DFT results

Within DFT-PBEsol, Ge2ZrTiO8 (P2/m, #10) is found to have a mean atomic volume of 11 Å3/atom.

the (100) PdSeS surface (Pca21, #29) (5.8 Å slab) was studied in DFT-PBE (remark: doubtful: it includes the strain energy of another functional's geometry), where its E_surf equals 0.3 J/m².

Within PBE+D3(BJ), the neutral V_P defect (next to 3 Mo) in WMoP2Cl2 (P3m1, #156) (24-atom supercell, referenced to the pure elements) is found to have an energy of formation of 2.5 eV.

Within vdW-DF, B3 ZnO is found to have a speed of sound (longitudinal, polycrystalline) of 6.264 km s⁻¹, a transverse elastic wave velocity in the polycrystal of 3.065 km s⁻¹ and a Debye temperature derived from elastic moduli of 437.5 K. Experimentally, ZnO (P63mc) has a longitudinal speed of sound of 6.4 km/s (300 K), a transverse speed of sound of 2.73 km/s (303 K) and a Debye temperature of 416 K.